Simulation summary

- LaRh3 (R-3m), r2SCAN structure: HSE06 product ρλ of resistivity and mean free path (constant mean free path, along a) 11.2 ×10⁻¹⁶ Ω m², product ρλ of resistivity and mean free path (constant mean free path, along c) 13.3 ×10⁻¹⁶ Ω m², product ρλ of resistivity and mean free path (constant mean free path, from the conductivity's mean over directions) 11.8 ×10⁻¹⁶ Ω m²
- SrPd2P2 (I4/mmm), r2SCAN structure: r2SCAN + spin-orbit coupling product ρλ of resistivity and mean free path (constant mean free path, along a) 16.8 ×10⁻¹⁶ Ω m², product ρλ of resistivity and mean free path (constant mean free path, along c) 10.2 ×10⁻¹⁶ Ω m², product ρλ of resistivity and mean free path (constant mean free path, from the conductivity's mean over directions) 13.8 ×10⁻¹⁶ Ω m²